Computed values

Q: What does HSE06 give for In2As2TeSSe4 (space group P3m1) (2 + 2 superlattice)?
A: The calculated electronic band gap is 0.4 eV.